First-principles data

Calculations on the F–Si–Si–H dimer with O inserted into the dimer bond (−1% applied strain) with r2SCAN ΔSCF with a full core hole yield an O 1s chemical shift of -0.69 eV and a Si 2p core-level shift of the left atom of 1.83 eV.

With VASP (PBE, half hole), we obtain for HO–Si–CH2–Si–H dimers at +1.5% strain an O 1s chemical shift of -0.58 eV and a Si 2p core-level shift of the left atom of 1.00 eV.